DFT results

an optimally tuned hybrid (PBE-based) gives In2P2Se3S5 in P21 a SR exact-exchange weight from optimal tuning of 32.3 % and a spatial spread of the Wannier orbital on which the hybrid functional is tuned of 2.32 Å².
the RPA on formation and cohesion (on r2SCAN's orbitals) gives CaF2-type cobalt disilicide an E$_{coh}$ (RPA) of 4.70 eV/atom. When it is measured, the cohesive energy is 341.1 kcal/mol (latent heat of sublimation).
r2SCAN+U predicts that BaMn6O12 in C2/m has a B$_{0}$ of 142 GPa.
r2SCAN meta-GGA predicts that tetragonal FrP2Ru2 in P4/nmm, #129 has an elongation of the equilibrium crystal shape of 1, a degree of flatness of the equilibrium particle shape of 2.07, an area fraction of the dominant facet family in the Wulff shape of 51 %, a mean surface energy of the equilibrium morphology of 0.46 J/m², a formation energy of a 5 nm nanoparticle of -0.253 eV/atom and a Wulff crystal sphericity of 0.83.